DFT results

Calculations on the reaction O-H* + Hf(NMe2)4 → O-Hf(NMe2)3* + HNMe2 (Hf(NMe2)4 = tetrakis(dimethylamido)hafnium) at a full inhibitor layer of bis(dimethylamino)dimethylsilane (bound by SiMe2(NMe2)2 + H* → SiC4H12N* + C2H7N; 1.8 per nm²) on amorphous Al2O3 film surface with an areal OH density of 7.2/nm² (slab cell with a surface area of 1.11 nm²) with rev-vdW-DF2//r2SCAN+rVV10 (remark: not checked against measurements; one patch of a glass that a learned potential made; the slab has a lower form; the top may be a constrained point on the way into the layer) yield a TS energy relative to separated reactants of 0.00 eV and an activation barrier from the adsorbed state of 0.55 eV.
Calculations on the reaction HfCl4 → HfCl3* + Cl* at a full inhibitor layer of trichloro(propyl)silane (bound by Si(nPr)Cl3 → SiC3H7* + 3 Cl*; 1.3 per nm²), less one molecule per cell, on bare tungsten(110) (slab cell with a surface area of 1.48 nm²) with r2SCAN+rVV10 (remark: not checked against measurements) yield a TS energy relative to separated reactants of -2.79 eV, an activation barrier from the adsorbed state of 0.28 eV, a ΔETS = ETS(with inhibitor) − ETS(without inhibitor), best site on each surface of 0.23 eV and a final-state energy with products adsorbed, relative to reactants at infinite separation of -3.09 eV.
With optB88-vdW//r2SCAN+rVV10, we obtain for the reaction O-H* + AlMe2(OiPr) → O-AlMe(OiPr)* + CH4 (AlMe2(OiPr) = isopropoxodimethylaluminium) at a full inhibitor layer of bis(dimethylamino)dimethylsilane (bound by SiMe2(NMe2)2 + H* → SiC4H12N* + C2H7N; 2.1 per nm²), less one molecule per cell, on amorphous SiO2 film surface with an areal OH density of 4.1/nm² (slab cell with a surface area of 1.45 nm²) (remark: not checked against measurements; one patch of a glass that a learned potential made; the reference layer relaxed to a lower form; the slab has a lower form) a TS energy relative to separated reactants of -0.41 eV, an activation barrier from the adsorbed state of 1.28 eV, a ΔETS = ETS(with inhibitor) − ETS(without inhibitor), best site on each surface of 0.73 eV, a final-state energy with products adsorbed, relative to reactants at infinite separation of -1.97 eV and a reaction energy including product desorption, relative to the separated reactants of -1.84 eV.
With optB88-vdW//r2SCAN+rVV10, we obtain for the reaction [C6H6N]* + HfCp2Cl2 → Cl* + [C6H6N]Hf(C5H5)2Cl (HfCp2Cl2 = dichlorobis(cyclopentadienyl)hafnium) at a full inhibitor layer of aniline (bound by aniline → C6H6N* + ½ H2; 5.4 per nm²), less one molecule per cell, on bare copper(111) (slab cell with a surface area of 1.48 nm²) (remark: not checked against measurements; a surface atom is drawn up, over an unknown barrier; an inhibitor lifts off the surface, over an unknown barrier; an unconfirmed saddle) a TS energy relative to separated reactants of 1.40 eV and an activation barrier from the adsorbed state of 2.23 eV.
With rev-vdW-DF2//r2SCAN+rVV10, we obtain for the reaction N-H* + Hf(NMe2)4 → N-Hf(NMe2)3* + HNMe2 (Hf(NMe2)4 = tetrakis(dimethylamido)hafnium) at a full inhibitor layer of bis(dimethylamino)dimethylsilane (bound by SiMe2(NMe2)2 + H* → SiC4H12N* + C2H7N; 2.0 per nm²), less one molecule per cell, on β-Si3N4(0001) with 6.0 OH and 6.0 NH per nm² (1.50 nm² cell) (remark: not checked against measurements; an unconfirmed saddle; other bonds change too; the slab has a lower form) a TS energy relative to separated reactants of 0.95 eV, an activation barrier from the adsorbed state of 1.96 eV and a ΔETS = ETS(with inhibitor) − ETS(without inhibitor), best site on each surface of 1.10 eV.
Calculations on the reaction Ru(tmm)(CO)3 → Ru(tmm)(CO)2* + CO* (Ru(tmm)(CO)3 = tricarbonyl(trimethylenemethane)ruthenium) at a full inhibitor layer of thiophene (bound by thiophene → C4H4S*; 2.5 per nm²), less one molecule per cell, on bare Ru(0001) (1.57 nm² cell) with r2SCAN+rVV10 (remark: not checked against measurements; from a constrained structure, not a true saddle; the inhibitors move aside, over an unknown barrier; the top may be a constrained point on the way into the layer) yield a TS energy relative to separated reactants of -0.36 eV and a ΔETS = ETS(with inhibitor) − ETS(without inhibitor), best site on each surface of 3.58 eV.
Calculations on the reaction Si-N + HBr → Si-Br + H-N of one molecule with one Si-N bond in non-crystalline SiCN hydrogenated to 39 at.% H (cell formula Si36N22C28H54) (at one 1.79 Å bond selected for low product energy, attacked Si coordinated by 4 N, leaving N by 3 Si, Si–N–Si angles of 112° and 127° to the breaking bond) with rev-vdW-DF2 on r2SCAN+rVV10 geometries (remark: barely checked against measurements; the glass is a bond-switching model; probably about 0.2 eV too low, to judge by coupled cluster on molecules) yield a transition-state energy relative to the gas-phase molecule and pristine glass of 3.44 eV and an ETS − E(lowest state of the molecule beside the bond) of 3.79 eV.
With r2SCAN+rVV10, we obtain for the reaction HfCl4 → HfCl3* + Cl* at a full inhibitor layer of iodoethane (bound by EtI → C2H5* + I*; 1.7 per nm²) on amorphous HfO2 film surface with an areal OH density of 6.7/nm² (slab cell with a surface area of 1.19 nm²) (remark: not checked against measurements; one patch of a glass that a learned potential made) a TS energy relative to separated reactants of -0.76 eV, an activation barrier from the adsorbed state of 0.99 eV, a ΔETS = ETS(with inhibitor) − ETS(without inhibitor), best site on each surface of 1.52 eV and a final-state energy with products adsorbed, relative to reactants at infinite separation of -1.22 eV.